Simulation summary

a-SiO$_{2}$, one HCl molecule, at one cell's bottleneck, in a ring of 7 Si and 7 O atoms, centred 2.1 Å from the nearest atom of the undisturbed glass, closest contact H to O 2.06 Å by PBE0-D3(BJ) on r²SCAN+rVV10 geometries (remark: not checked against measurements; a learned potential made the glass) -> barrier to permeation (highest point of the easiest path through the glass, relative to the free gas) 1.09 eV, barrier to diffusion (highest point of the easiest path through the glass, relative to the lowest site) 1.48 eV
B- and P-doped silica glass with B:P:Si = 3:2:14 (simulated as Si$_{28}$B$_{6}$P$_{4}$O$_{75}$), one Kr atom, at one cell's bottleneck, in a ring of 5 Si, 2 B and 7 O atoms, centred 2.01 Å from the nearest atom of the undisturbed glass, closest contact Kr to O 2.63 Å by PBE0-D3(BJ) on r²SCAN+rVV10 geometries (remark: not checked against measurements; the glass is a bond-switching model; bonds of the glass change; counted from a lower form of the glass) -> barrier to permeation (highest point of the easiest path through the glass, relative to the free gas) 2.21 eV, barrier to diffusion (highest point of the easiest path through the glass, relative to the lowest site) 2.40 eV
fluorine-doped silicate glass (SiOF) with 7 at% F (Si$_{36}$F$_{8}$O$_{68}$ supercell), one HCl molecule by r²SCAN on r²SCAN+rVV10 geometries (remark: not checked against measurements; the glass is a bond-switching model) -> barrier to permeation (highest point of the easiest path through the glass, relative to the free gas, median over 5 cells) 0.88 eV, barrier to diffusion (highest point of the easiest path through the glass, relative to the lowest site, median over 5 cells) 1.04 eV
a-Si$_{4}$O$_{5}$N$_{2}$, one Ar atom, at one cell's bottleneck, in a ring of 6 Si, 1 N and 5 O atoms, centred 1.97 Å from the nearest atom of the undisturbed glass, closest contact Ar to O 2.54 Å by r²SCAN on r²SCAN+rVV10 geometries (remark: not checked against measurements; a learned potential made the glass) -> barrier to permeation (highest point of the easiest path through the glass, relative to the free gas) 2.42 eV, barrier to diffusion (highest point of the easiest path through the glass, relative to the lowest site) 2.47 eV
a-Si$_{3}$N$_{4}$, one Ar atom, at one cell's bottleneck, in a ring of 6 Si and 6 N atoms, centred 1.08 Å from the nearest atom of the undisturbed glass, closest contact Ar to Si 2.13 Å by PBE0-D3(BJ) on r²SCAN+rVV10 geometries (remark: not checked against measurements; a learned potential made the glass; bonds of the glass change) -> barrier to permeation (highest point of the easiest path through the glass, relative to the free gas) 6.91 eV, barrier to diffusion (highest point of the easiest path through the glass, relative to the lowest site) 5.99 eV
amorphous silicon oxycarbide with 9% C and no H (modelled as Si42C10O64), one He atom, at one cell's bottleneck, in a ring of 12 Si, 1 C and 11 O atoms, centred 2.86 Å from the nearest atom of the undisturbed glass, closest contact He to O 2.87 Å by r²SCAN+rVV10 (remark: not checked against measurements; the glass is a bond-switching model; the top is approximate, as no saddle converged) -> barrier to permeation (highest point of the easiest path through the glass, relative to the free gas) -0.02 eV, barrier to diffusion (highest point of the easiest path through the glass, relative to the lowest site) 0.02 eV, zero-point correction to the barrier to permeation 0.01 eV
organosilicate glass (SiCOH) with CH3/Si = 1 (Si$_{22}$C$_{22}$O$_{33}$H$_{66}$ model), one Ar atom, at one cell's bottleneck, centred 1.87 Å from the nearest atom of the undisturbed glass, closest contact Ar to H 2.63 Å by r²SCAN on r²SCAN+rVV10 geometries (remark: not checked against measurements; the glass is a bond-switching model) -> barrier to permeation (highest point of the easiest path through the glass, relative to the free gas) 0.31 eV, barrier to diffusion (highest point of the easiest path through the glass, relative to the lowest site) 0.33 eV
OSG (SiCOH) with one methyl group per three Si atoms (modeled as Si$_{30}$C$_{10}$O$_{55}$H$_{30}$), one NH3 molecule, at one cell's bottleneck, centred 1.92 Å from the nearest atom of the undisturbed glass, closest contact N to H 2.20 Å by PBE0-D3(BJ) on r²SCAN+rVV10 geometries (remark: not checked against measurements; the glass is a bond-switching model) -> barrier to permeation (highest point of the easiest path through the glass, relative to the free gas) -0.08 eV, barrier to diffusion (highest point of the easiest path through the glass, relative to the lowest site) 0.27 eV
a-Si$_{2}$N$_{2}$O, one Kr atom, at one cell's bottleneck, in a ring of 6 Si, 5 N and 1 O atoms, centred 1.81 Å from the nearest atom of the undisturbed glass, closest contact Kr to N 2.46 Å by rev-vdW-DF2 on r²SCAN+rVV10 geometries (remark: not checked against measurements; a learned potential made the glass) -> barrier to permeation (highest point of the easiest path through the glass, relative to the free gas) 5.74 eV, barrier to diffusion (highest point of the easiest path through the glass, relative to the lowest site) 4.20 eV
Si$_{28}$B$_{24}$N$_{54}$C$_{8}$H$_{10}$ model of amorphous SiBCN with 8 at.% hydrogen, one Ar atom, at one cell's bottleneck, in a ring of 4 Si, 3 B and 7 N atoms, centred 1.73 Å from the nearest atom of the undisturbed glass, closest contact Ar to H 2.07 Å by PBE0-D3(BJ) on r²SCAN+rVV10 geometries (remark: not checked against measurements; the glass is a bond-switching model) -> barrier to permeation (highest point of the easiest path through the glass, relative to the free gas) 4.19 eV, barrier to diffusion (highest point of the easiest path through the glass, relative to the lowest site) 4.30 eV
organosilicate glass (SiCOH) with CH2 as a quarter of its bridges (modelled as Si32C16O48H32), one triplet O2 molecule, at one cell's bottleneck, in a ring of 7 Si, 1 C and 6 O atoms, centred 2.02 Å from the nearest atom of the undisturbed glass, closest contact O to H 2.19 Å by rev-vdW-DF2 on r²SCAN+rVV10 geometries (remark: not checked against measurements; the glass is a bond-switching model; the search can miss sites where the gas takes an electron or reacts) -> barrier to permeation (highest point of the easiest path through the glass, relative to the free gas) 0.95 eV, barrier to diffusion (highest point of the easiest path through the glass, relative to the lowest site) 1.19 eV
phosphosilicate glass with one P to eight Si (modelled as Si32P4O74), one CO molecule, at one cell's bottleneck, centred 2.24 Å from the nearest atom of the undisturbed glass, closest contact C to O 2.58 Å by PBE0-D3(BJ) on r²SCAN+rVV10 geometries (remark: not checked against measurements; the glass is a bond-switching model; what the saddle joins is unconfirmed; the top is approximate, as no saddle converged) -> barrier to permeation (highest point of the easiest path through the glass, relative to the free gas) 0.78 eV, barrier to diffusion (highest point of the easiest path through the glass, relative to the lowest site) 1.03 eV
sp²-bonded amorphous BN, one NH3 molecule, at one cell's bottleneck, in a ring of 7 B and 7 N atoms, centred 1.29 Å from the nearest atom of the undisturbed glass, closest contact N to B 1.45 Å by rev-vdW-DF2 on r²SCAN+rVV10 geometries (remark: not checked against measurements; the glass is a bond-switching model; bonds of the glass change; for the intact gas, which may also react with the glass; a lower path may be missing) -> barrier to permeation (highest point of the easiest path through the glass, relative to the free gas) 2.84 eV, barrier to diffusion (highest point of the easiest path through the glass, relative to the lowest site) 4.26 eV
hydrogenated a-SiCN containing 39 atom % H (Si$_{36}$N$_{22}$C$_{28}$H$_{54}$ supercell), one CO2 molecule, at one cell's bottleneck, centred 1.9 Å from the nearest atom of the undisturbed glass, closest contact C to H 2.02 Å by r²SCAN+rVV10 (remark: not checked against measurements; the glass is a bond-switching model; for the intact gas, which may also react with the glass) -> barrier to permeation (highest point of the easiest path through the glass, relative to the free gas) 0.13 eV, barrier to diffusion (highest point of the easiest path through the glass, relative to the lowest site) 0.50 eV, zero-point correction to the barrier to permeation 0.03 eV
amorphous hydrogenated carbon (a-C:H) containing 36 at.% hydrogen (C$_{96}$H$_{54}$ model), one CH4 molecule, at one cell's bottleneck, in a ring of 17 C atoms, centred 1.57 Å from the nearest atom of the undisturbed glass, closest contact H to H 1.51 Å by r²SCAN on r²SCAN+rVV10 geometries (remark: not checked against measurements; the glass is a bond-switching model; a lower path may be missing) -> barrier to permeation (highest point of the easiest path through the glass, relative to the free gas) 3.21 eV, barrier to diffusion (highest point of the easiest path through the glass, relative to the lowest site) 2.89 eV
Si$_{40}$O$_{40}$N$_{18}$C$_{10}$H$_{14}$ model of amorphous SiOCN with 11 at.% hydrogen, one Kr atom by r²SCAN+rVV10 (remark: not checked against measurements; the glass is a bond-switching model) -> barrier to permeation (highest point of the easiest path through the glass, relative to the free gas, median over 5 cells) 1.52 eV, barrier to permeation with zero-point energy (highest point of the easiest path through the glass, relative to the free gas, median over 5 cells) 1.54 eV, barrier to diffusion (highest point of the easiest path through the glass, relative to the lowest site, median over 5 cells) 1.86 eV, barrier to diffusion with zero-point energy (highest point of the easiest path through the glass, relative to the lowest site, median over 5 cells) 1.87 eV
a-SiC:H with 42 at.% H (modeled as Si$_{40}$C$_{44}$H$_{60}$), one He atom, at one cell's bottleneck, in a ring of 9 Si and 9 C atoms, centred 1.66 Å from the nearest atom of the undisturbed glass, closest contact He to H 1.94 Å by PBE0-D3(BJ) on r²SCAN+rVV10 geometries (remark: not checked against measurements; the glass is a bond-switching model) -> barrier to permeation (highest point of the easiest path through the glass, relative to the free gas) 0.51 eV, barrier to diffusion (highest point of the easiest path through the glass, relative to the lowest site) 0.56 eV
hydrogenated amorphous silicon nitride (SiN:H) with 20% H (modelled as Si44N62H26), one CO molecule, at one cell's bottleneck, in a ring of 9 Si and 9 N atoms, centred 1.26 Å from the nearest atom of the undisturbed glass, closest contact O to H 2.07 Å by rev-vdW-DF2 on r²SCAN+rVV10 geometries (remark: not checked against measurements; the glass is a bond-switching model; for the intact gas, which may also react with the glass) -> barrier to permeation (highest point of the easiest path through the glass, relative to the free gas) 1.93 eV, barrier to diffusion (highest point of the easiest path through the glass, relative to the lowest site) 1.88 eV
amorphous TiSi2O6, one H2 molecule, at one cell's bottleneck, in a ring of 1 Ti, 7 Si and 8 O atoms, centred 1.78 Å from the nearest atom of the undisturbed glass, closest contact H to O 2.24 Å by r²SCAN on r²SCAN+rVV10 geometries (remark: not checked against measurements; a learned potential made the glass) -> barrier to permeation (highest point of the easiest path through the glass, relative to the free gas) 0.43 eV, barrier to diffusion (highest point of the easiest path through the glass, relative to the lowest site) 0.49 eV
a-Al$_{2}$SiO$_{5}$, one N2 molecule, at one cell's bottleneck, in a ring of 3 Al, 3 Si and 6 O atoms, centred 1.95 Å from the nearest atom of the undisturbed glass, closest contact N to O 2.25 Å by r²SCAN+rVV10 (remark: not checked against measurements; a learned potential made the glass; bonds of the glass change; the top is approximate, as no saddle converged) -> barrier to permeation (highest point of the easiest path through the glass, relative to the free gas) 2.91 eV, zero-point correction to the barrier to permeation 0.07 eV
porous OSG low-k dielectric (SiCOH) with Si:CH3 = 3:2 (represented by Si$_{27}$C$_{18}$O$_{45}$H$_{54}$), one H2 molecule, at one cell's bottleneck, centred 2.85 Å from the nearest atom of the undisturbed glass, closest contact H to H 2.73 Å by r²SCAN on r²SCAN+rVV10 geometries (remark: not checked against measurements; the glass is a bond-switching model; the gas only turns or shifts at the saddle; a lower path may be missing; the top is approximate, as no saddle converged) -> barrier to permeation (highest point of the easiest path through the glass, relative to the free gas) 0.00 eV, barrier to diffusion (highest point of the easiest path through the glass, relative to the lowest site) 0.04 eV
hydrogenated a-SiCN containing 21 atom % H (Si$_{46}$N$_{32}$C$_{26}$H$_{28}$ supercell), one NH3 molecule, at one cell's bottleneck, in a ring of 9 Si, 3 C and 6 N atoms, centred 1.9 Å from the nearest atom of the undisturbed glass, closest contact H to H 1.66 Å by r²SCAN+rVV10 (remark: not checked against measurements; the glass is a bond-switching model; for the intact gas, which may also react with the glass) -> barrier to permeation (highest point of the easiest path through the glass, relative to the free gas) 1.25 eV, barrier to diffusion (highest point of the easiest path through the glass, relative to the lowest site) 1.98 eV, zero-point correction to the barrier to permeation 0.12 eV
a-AlN, one H2 molecule, at one cell's bottleneck, in a ring of 3 Al and 3 N atoms, centred 1.74 Å from the nearest atom of the undisturbed glass, closest contact H to N 1.70 Å by PBE0-D3(BJ) on r²SCAN+rVV10 geometries (remark: not checked against measurements; a learned potential made the glass; for the intact gas, which may also react with the glass) -> barrier to permeation (highest point of the easiest path through the glass, relative to the free gas) 4.23 eV, barrier to diffusion (highest point of the easiest path through the glass, relative to the lowest site) 3.79 eV
a-Ta$_{2}$O$_{5}$, one He atom, at one cell's bottleneck, in a ring of 5 Ta and 5 O atoms, centred 1.8 Å from the nearest atom of the undisturbed glass, closest contact He to O 2.06 Å by rev-vdW-DF2 on r²SCAN+rVV10 geometries (remark: not checked against measurements; a learned potential made the glass; the barrier is only a lower bound for its path) -> barrier to permeation (highest point of the easiest path through the glass, relative to the free gas) 1.15 eV, barrier to diffusion (highest point of the easiest path through the glass, relative to the lowest site) 1.09 eV